Ag2PdSn in P21/m, +4.5% shear strain between [010] and [100] by WC → average DOS within approximately ±0.2 eV of the Fermi level 0.366 states/eV per atom
Ir4La2GeSi3 in No. 115, (001) plane strained biaxially by -1.2% by LAK (remark: doubtful) → average DOS within approximately ±0.2 eV of the Fermi level 0.523 states/eV per atom
Bi2ScLi3 in No. 164 by rev-vdW-DF2 → average DOS within approximately ±0.2 eV of the Fermi level 0.167 states/eV per atom
NiCoY2 in No. 123 by rSCAN → average DOS within approximately ±0.2 eV of the Fermi level 0.503 states/eV per atom, average v_F 5.356 10⁵ m/s, electron spin polarization in an energy window around E_F 28.84 %, largest on-site spin moment 1.419 μ_B
Sn7Au2Ca in No. 139 by hybrid DFT (HSE06) → average DOS within approximately ±0.2 eV of the Fermi level 0.413 states/eV per atom
Ga2In2MgSr in No. 164 by DFT (LDA) → average DOS within approximately ±0.2 eV of the Fermi level 0.478 states/eV per atom
Nb3TiC3 in No. 160 by DFT-PBEsol → average DOS within approximately ±0.2 eV of the Fermi level 0.513 states/eV per atom
Al2Cu5 in No. 139, P = 2.5 GPa by DFT (r2SCAN) → average DOS within approximately ±0.2 eV of the Fermi level 0.242 states/eV per atom
ZnRu2Nb in No. 225 by WC → average DOS within approximately ±0.2 eV of the Fermi level 0.890 states/eV per atom, average v_F 3.505 10⁵ m/s
TiAl3-type Pd3In in I4/mmm, +3.6% shear strain between [100] and [001] by WC → average DOS within approximately ±0.2 eV of the Fermi level 0.440 states/eV per atom, average v_F 5.919 10⁵ m/s, total energy per atom referenced to zero strain 5.430 meV/atom, shear stress σ_s 3.062 GPa
AlCu2Ti in No. 123 by DFT-PBEsol → average DOS within approximately ±0.2 eV of the Fermi level 0.629 states/eV per atom, average v_F 4.622 10⁵ m/s, electron spin polarization in an energy window around E_F 2.95 %, largest on-site spin moment 0.496 μ_B
BiAg6Au2 in No. 71 by hybrid DFT (HSE06) (remark: doubtful) → average DOS within approximately ±0.2 eV of the Fermi level 0.219 states/eV per atom
PdPtRu6 in No. 225 by DFT (r2SCAN) → average DOS within approximately ±0.2 eV of the Fermi level 1.073 states/eV per atom
SrCaAu2Al2 in P-3m1 by DFT (r2SCAN) → average DOS within approximately ±0.2 eV of the Fermi level 0.554 states/eV per atom
Cu3Au-type Ni3Pt, [110]–[001] shear strain: +2.4% by DFT (LDA) → average DOS within approximately ±0.2 eV of the Fermi level 1.661 states/eV per atom, average v_F 2.511 10⁵ m/s, electron spin polarization in an energy window around E_F -55.36 %, largest on-site spin moment 0.624 μ_B, total energy per atom referenced to zero strain 3.309 meV/atom, shear stress σ_s 3.683 GPa
GeSeTe, freestanding sheet, biaxial in-plane strain ε = -0.5% by WC → average DOS within approximately ±0.2 eV of the Fermi level 0.520 states/eV per atom
RuSr2S4 in No. 139, P = 4 GPa by DFT-PBEsol → average DOS within approximately ±0.2 eV of the Fermi level 0.630 states/eV per atom
In2Ni4Ir2C in No. 123 by hybrid DFT (HSE06) → average DOS within approximately ±0.2 eV of the Fermi level 0.219 states/eV per atom
Zr6CuSn in Pm-3 by DFT-PBEsol → average DOS within approximately ±0.2 eV of the Fermi level 0.686 states/eV per atom, Hill shear modulus 57.71 GPa, Hill-averaged Young's modulus 147.6 GPa, second-order elastic constant C11 218.0 GPa, second-order elastic constant C12 57.77 GPa, second-order elastic constant C44 46.23 GPa
ordered Ta1.5Nb1.5W in No. 44 by DFT-PBEsol → average DOS within approximately ±0.2 eV of the Fermi level 1.037 states/eV per atom
GaCr in No. 141 by DFT-PBEsol (remark: not the ground state) → average DOS within approximately ±0.2 eV of the Fermi level 1.277 states/eV per atom, electron spin polarization in an energy window around E_F 43.40 %, largest on-site spin moment 1.986 μ_B
SnZrSe2Te2 in No. 164, in the unit cell of ZrPtSe2Te2 by DFT (LDA) → average DOS within approximately ±0.2 eV of the Fermi level 0.332 states/eV per atom
AuAg2Sb4 in No. 12, (001) plane strained biaxially by -1% by TM → average DOS within approximately ±0.2 eV of the Fermi level 0.531 states/eV per atom
Mn2FePtPd2 in P4mm, on the lattice of Mn2FePtNi2 by DFT-PBEsol → average DOS within approximately ±0.2 eV of the Fermi level 0.819 states/eV per atom, electron spin polarization in an energy window around E_F -19.84 %, largest on-site spin moment 3.515 μ_B, magnetocrystalline anisotropy energy (positive for an easy axis) 0.450 meV/atom, magnetocrystalline anisotropy energy density (positive for an easy axis) 5.847 MJ/m³, orbital magnetic moment of the most magnetic element 0.015 μ_B